First-principles data

tetragonal Ca2IrGa7 [P-4m2, #115] was studied in r²SCAN, where its ε″ (interband, 3 eV) equals 14 and its ε″ (interband, 5 eV) equals 7.3. Within r²SCAN, trigonal Ca2InGa6 [P-3m1, #164] is found to have an ε″ (interband, 3 eV) of 17 and an ε″ (interband, 5 eV) of 4.3. Within r²SCAN, tetragonal RhPd2Cu5 [I4/mmm, #139] is found to have an ε″ (interband, 3 eV) of 11 and an ε″ (interband, 5 eV) of 5.2. Within r²SCAN, V8N [P42/mnm] is found to have an ε″ (interband, 3 eV) of 24 and an ε″ (interband, 5 eV) of 8.7.